Computed values

DFT (r2SCAN) run on ZrNbGa6 in P4/mmm finished: interband ε2 (3 eV) = 32, interband ε2 (5 eV) = 14
DFT (r2SCAN) run on CeRhSi in Pnma finished: electron density of states mass = 9.4 m_e, effective density of conduction states at 300 K = 7.2e+20 per cm³, distance to the next conduction band of its spin = 0.00 eV, hole mass = 3.3 m_e, hole density of states mass = 9.1 m_e, effective density of valence states at 300 K = 6.9e+20 per cm³
DFT (r2SCAN) run on SrPt2SnSb in P4/nmm finished: states at the Fermi level = 0.42 per eV per atom
DFT (r2SCAN) run on monoclinic ZnPd₃Mn₂ in P2/m, No. 10 finished: quadrupole coupling size (Zn) = 4.97 MHz, highest NQR line (Zn) = 1.33 MHz